Calculated properties

Compound	Space group	Case	Method	Result
OsRhAl2	Fm-3m	-	GGA-PBEsol	average DOS within approximately ±0.2 eV of the Fermi level 0.317 states/eV per atom; avg. Fermi velocity vF 8.016 10⁵ m/s
RuAs4	P21/c	(010) surface, 10.2 Å film	r²SCAN+rVV10	E_vac − E_CBM 4.77 eV
L12 Fe3Ga	Pm-3m	Zn substituting for Ga, 25% Zn	r²SCAN	average DOS within approximately ±0.4 eV of the Fermi level 0.452 states/eV per atom; DOS spin polarization near EF -52.52 %; total spin magnetic moment of the cell 29.2 μB; maximum site-projected spin moment 2.557 μB
(001) FeB-type titanium monosilicide surface	Pnma, no. 62	5.0 Å thin film	WC	work function 4.34 eV